Computed values

(110)-oriented orthorhombic HfPtSi surface (Pnma), 5.0 Å thin film | PBE (remark: doubtful: it includes the strain energy of another functional's geometry) | surface energy: 2.09 J/m2
tetragonal LaNbO4 | PBEsol | formation energy: -3.18 eV/atom
TiSnSe4 (P-3m1) | PW91 | density of states within about 0.4 eV of the Fermi level: 0.285 states/eV per atom
rhombohedral KPd2O3 (R-3m), Sr at the K position (SrK), 1 of 8 replaced | r²SCAN | lattice constant a: 6.149 Å | lattice constant c: 18.13 Å | mean distance from the doped site to its 6 nearest neighbours: 2.567 Å | change in volume per atom: -0.646 %
BaCd2SbBi (P3m1) | SevenNet-l3i5 (machine-learned potential) (remark: without LO-TO splitting) | highest zone-center phonon frequency: 107 cm-1
(100)-oriented tetragonal TiGeSb surface (P4/nmm), 9.2 Å thin film | PBE (remark: doubtful: it includes the strain energy of another functional's geometry) | surface energy: 1.21 J/m2
tetragonal YScInN3 (I4mm) | SevenNet-l3i5 (machine-learned potential) | elastic constant C44: 93.22 GPa | Poisson's ratio (Hill average): 0.255 | longitudinal speed of sound in a polycrystal: 6.741 km/s | transverse speed of sound in a polycrystal: 3.869 km/s | elastic Debye temperature: 540.8 K
Hf3Zr2N5 (C2/m), neutral Hf vacancy (site 2 of 2), 30-atom cell, from the pure elements | r2SCAN+SOC (remark: doubtful: it includes the strain energy of another functional's geometry) | formation energy: 2.08 eV